thermal ALD of TiSi2 on Si/Ti-terminated C54-TiSi2(131) (axes a < b < c) from TiCpCl3, then SiH2Cl2, doses: 10 Pa for 2 s then 100 Pa for 10 s, with 5 s purges; a mean-field microkinetic model on RPBE//rev-vdW-DF2 (worse than guessing on published processes) (remark: this model missed its lab check; the model has no sink for the precursor's carbon, so any that stays limits growth; some by-products' volatility is assumed; saturation is unsure, as dense layers rebuild the surface; no growth of TiSi2; that may be false, as this functional puts deposition too far uphill); net Si growth per cycle (100 °C): 0.00 atoms/nm²; net Ti growth per cycle (100 °C): 0.00 atoms/nm²